Computed values

When a freestanding 1.95 nm thick membrane with (001) surface orientation, made of tetragonal tungsten silicide (space group I4/mmm) (atomic layers: 15, termination: Si on W (both surfaces), as-cut outer layer spacing: 1.29 Å) is calculated with PBEsol on rescaled r2SCAN geometries, the N(E_F) is 0.204 states/(eV atom).

When one Au atom on a substrate-free 1T-PtSe₂ single layer with an isolated Se vacancy in the upper atomic plane of Se (binding site reached from above the sheet) is calculated with r2SCAN+rVV10 (remark: this method missed its lab check), the out-of-plane position relative to the sheet centre plane is 1.51 Å.

We ran ωB97M-V//ωB97X-D3(BJ) on the gas-phase dissociation BCl3(NMe3)⁺ (in loosely held pieces) → BCl2(NMe3)⁺ + Cl (remark: not checked against measurements) and found that its reaction energy for dissociation at 0 K is 1.29 eV.

We ran transition-state theory on optB88-vdW//r2SCAN+rVV10 on dicarbonyl(methylcyclopentadienyl)(nitrosyl)molybdenum adsorbed on a full inhibitor layer of acetic acid (bound by AcOH → C2H3O2* + ½ H2; 5.6 per nm²), less one molecule per cell, on bare TiN(100) slab (A = 1.78 nm², P = 10 Pa) (remark: not checked against measurements; its electronic state is in doubt; with estimated vibrations) and found that its log10 of the equilibrium fractional coverage of the molecular (non-dissociated) precursor state at 250 °C, ignoring its reactions is -3.0.